{"compound": "Cu₃MgO₄", "space_group": "P4₂/m, #84", "method": "r2SCAN+U", "maximum local moment m_max [μB]": 0.60, "saturation magnetization [T]": 0.00, "min(E_non-FM) − EFM [meV per magnetic atom]": -71}
{"compound": "Ac₂Cu₂O₅", "space_group": "Pbam, #55", "method": "r2SCAN+U", "maximum local moment m_max [μB]": 0.59, "saturation magnetization [T]": 0.00, "min(E_non-FM) − EFM [meV per magnetic atom]": -154}